α-NiS [P63/mmc] (temperature: 300) was studied in DFT (r2SCAN) (remark: without scattering by spins), where its r2SCAN Boltzmann-transport lattice thermal conductivity κ_l along the best-conducting direction at room temperature equals 6.15 W/(m K), its direction-averaged phonon thermal conductivity of the isotopically pure crystal at room temperature from the Boltzmann transport equation with r2SCAN equals 6.23 W/(m K), its a-axis lattice thermal conductivity at room temperature (r2SCAN, phonon BTE) equals 6.15 W/(m K), its lattice thermal conductivity along the b axis at room temperature (BTE, r2SCAN) equals 6.15 W/(m K) and its lattice thermal conductivity along [001] at room temperature obtained by solving the BTE with r2SCAN force constants equals 6.05 W/(m K).
Au3 Lu3 Sb4 [I-43d] (temperature: 300) was studied in DFT (r2SCAN), where its r2SCAN Boltzmann-transport lattice thermal conductivity κ_l along the best-conducting direction at room temperature equals 0.99 W/(m K), its direction-averaged phonon thermal conductivity of the isotopically pure crystal at room temperature from the Boltzmann transport equation with r2SCAN equals 1.00 W/(m K), its τ_4ph⁻¹/τ_tot⁻¹ for heat-carrying modes (r2SCAN-BTE, T = 300 K) equals 6.8 %, its mean free path above which phonons carry half of the heat at room temperature (Boltzmann transport, r²SCAN) equals 36.1 nm, its a-axis lattice thermal conductivity at room temperature (r2SCAN, phonon BTE) equals 0.99 W/(m K) and its lattice thermal conductivity along the b axis at room temperature (BTE, r2SCAN) equals 0.99 W/(m K).
Within r2SCAN+rVV10, PdAsSe [Pbcn] (temperature: 300) is found to have a r2SCAN Boltzmann-transport lattice thermal conductivity κ_l along the best-conducting direction at room temperature of 17.79 W/(m K), a direction-averaged phonon thermal conductivity of the isotopically pure crystal at room temperature from the Boltzmann transport equation with r2SCAN of 11.64 W/(m K), a τ_4ph⁻¹/τ_tot⁻¹ for heat-carrying modes (r2SCAN-BTE, T = 300 K) of 9.6 %, a mean free path above which phonons carry half of the heat at room temperature (Boltzmann transport, r²SCAN) of 97.6 nm, an a-axis lattice thermal conductivity at room temperature (r2SCAN, phonon BTE) of 1.94 W/(m K) and a lattice thermal conductivity along the b axis at room temperature (BTE, r2SCAN) of 14.14 W/(m K).
Within r2SCAN+rVV10, Be1 Se4 Zn3 [P-43m] (temperature: 300) is found to have a r2SCAN Boltzmann-transport lattice thermal conductivity κ_l along the best-conducting direction at room temperature of 16.45 W/(m K), a direction-averaged phonon thermal conductivity of the isotopically pure crystal at room temperature from the Boltzmann transport equation with r2SCAN of 17.75 W/(m K), a τ_4ph⁻¹/τ_tot⁻¹ for heat-carrying modes (r2SCAN-BTE, T = 300 K) of 14.0 %, a mean free path above which phonons carry half of the heat at room temperature (Boltzmann transport, r²SCAN) of 138.8 nm, an a-axis lattice thermal conductivity at room temperature (r2SCAN, phonon BTE) of 16.45 W/(m K) and a lattice thermal conductivity along the b axis at room temperature (BTE, r2SCAN) of 16.45 W/(m K).
O6 Sn2 Zr1 [C2/m] (temperature: 300) was studied in DFT (r2SCAN), where its r2SCAN Boltzmann-transport lattice thermal conductivity κ_l along the best-conducting direction at room temperature equals 36.49 W/(m K), its direction-averaged phonon thermal conductivity of the isotopically pure crystal at room temperature from the Boltzmann transport equation with r2SCAN equals 21.42 W/(m K), its τ_4ph⁻¹/τ_tot⁻¹ for heat-carrying modes (r2SCAN-BTE, T = 300 K) equals 4.0 %, its mean free path above which phonons carry half of the heat at room temperature (Boltzmann transport, r²SCAN) equals 93.1 nm, its a-axis lattice thermal conductivity at room temperature (r2SCAN, phonon BTE) equals 14.03 W/(m K) and its lattice thermal conductivity along the b axis at room temperature (BTE, r2SCAN) equals 36.49 W/(m K).
Within DFT (r2SCAN), Fe6 La1 Pt2 Sb24 Tl1 [R-3] (temperature: 300) is found to have a r2SCAN Boltzmann-transport lattice thermal conductivity κ_l along the best-conducting direction at room temperature of 2.39 W/(m K), a direction-averaged phonon thermal conductivity of the isotopically pure crystal at room temperature from the Boltzmann transport equation with r2SCAN of 2.31 W/(m K), a τ_4ph⁻¹/τ_tot⁻¹ for heat-carrying modes (r2SCAN-BTE, T = 300 K) of 13.2 %, a mean free path above which phonons carry half of the heat at room temperature (Boltzmann transport, r²SCAN) of 42.0 nm, an a-axis lattice thermal conductivity at room temperature (r2SCAN, phonon BTE) of 2.39 W/(m K) and a lattice thermal conductivity along the b axis at room temperature (BTE, r2SCAN) of 2.39 W/(m K).
As4 Ba1 Ce2 Ra1 [Imma] (temperature: 300) was studied in r2SCAN+rVV10, where its r2SCAN Boltzmann-transport lattice thermal conductivity κ_l along the best-conducting direction at room temperature equals 4.21 W/(m K), its direction-averaged phonon thermal conductivity of the isotopically pure crystal at room temperature from the Boltzmann transport equation with r2SCAN equals 4.06 W/(m K), its τ_4ph⁻¹/τ_tot⁻¹ for heat-carrying modes (r2SCAN-BTE, T = 300 K) equals 5.8 %, its mean free path above which phonons carry half of the heat at room temperature (Boltzmann transport, r²SCAN) equals 37.1 nm, its a-axis lattice thermal conductivity at room temperature (r2SCAN, phonon BTE) equals 4.04 W/(m K) and its lattice thermal conductivity along the b axis at room temperature (BTE, r2SCAN) equals 4.21 W/(m K).
calcium zirconium oxide [R-3] (temperature: 300) was studied in DFT (r2SCAN), where its r2SCAN Boltzmann-transport lattice thermal conductivity κ_l along the best-conducting direction at room temperature equals 10.80 W/(m K), its direction-averaged phonon thermal conductivity of the isotopically pure crystal at room temperature from the Boltzmann transport equation with r2SCAN equals 10.14 W/(m K), its τ_4ph⁻¹/τ_tot⁻¹ for heat-carrying modes (r2SCAN-BTE, T = 300 K) equals 3.9 %, its mean free path above which phonons carry half of the heat at room temperature (Boltzmann transport, r²SCAN) equals 65.3 nm, its a-axis lattice thermal conductivity at room temperature (r2SCAN, phonon BTE) equals 10.80 W/(m K) and its lattice thermal conductivity along the b axis at room temperature (BTE, r2SCAN) equals 10.80 W/(m K). As measured, CaZrO3 (Pnma) has a thermal conductivity of 4.6 W/(m K) (commercial dielectric ceramic grade).
Ga2 In1 N3 [Cmc21] (temperature: 300) was studied in r2SCAN+rVV10, where its r2SCAN Boltzmann-transport lattice thermal conductivity κ_l along the best-conducting direction at room temperature equals 95.82 W/(m K), its direction-averaged phonon thermal conductivity of the isotopically pure crystal at room temperature from the Boltzmann transport equation with r2SCAN equals 82.93 W/(m K), its τ_4ph⁻¹/τ_tot⁻¹ for heat-carrying modes (r2SCAN-BTE, T = 300 K) equals 4.5 %, its mean free path above which phonons carry half of the heat at room temperature (Boltzmann transport, r²SCAN) equals 270.5 nm, its a-axis lattice thermal conductivity at room temperature (r2SCAN, phonon BTE) equals 95.82 W/(m K) and its lattice thermal conductivity along the b axis at room temperature (BTE, r2SCAN) equals 55.09 W/(m K).
Within DFT (r2SCAN), LaAgZnTeO6 [P21] (temperature: 300) is found to have a r2SCAN Boltzmann-transport lattice thermal conductivity κ_l along the best-conducting direction at room temperature of 1.98 W/(m K), a direction-averaged phonon thermal conductivity of the isotopically pure crystal at room temperature from the Boltzmann transport equation with r2SCAN of 1.77 W/(m K), a τ_4ph⁻¹/τ_tot⁻¹ for heat-carrying modes (r2SCAN-BTE, T = 300 K) of 14.7 %, a mean free path above which phonons carry half of the heat at room temperature (Boltzmann transport, r²SCAN) of 20.7 nm, an a-axis lattice thermal conductivity at room temperature (r2SCAN, phonon BTE) of 1.86 W/(m K) and a lattice thermal conductivity along the b axis at room temperature (BTE, r2SCAN) of 1.98 W/(m K).
Bi1 Co1 Th1 [F-43m] (temperature: 300) was studied in DFT (r2SCAN), where its r2SCAN Boltzmann-transport lattice thermal conductivity κ_l along the best-conducting direction at room temperature equals 11.92 W/(m K), its direction-averaged phonon thermal conductivity of the isotopically pure crystal at room temperature from the Boltzmann transport equation with r2SCAN equals 11.92 W/(m K), its τ_4ph⁻¹/τ_tot⁻¹ for heat-carrying modes (r2SCAN-BTE, T = 300 K) equals 13.0 %, its mean free path above which phonons carry half of the heat at room temperature (Boltzmann transport, r²SCAN) equals 26.7 nm, its a-axis lattice thermal conductivity at room temperature (r2SCAN, phonon BTE) equals 11.92 W/(m K) and its lattice thermal conductivity along the b axis at room temperature (BTE, r2SCAN) equals 11.92 W/(m K).
Within DFT (r2SCAN), CaMg4SnBi2 [P63/mmc] is found to have a r2SCAN Boltzmann-transport lattice thermal conductivity κ_l along the best-conducting direction at room temperature of 3.35 W/(m K).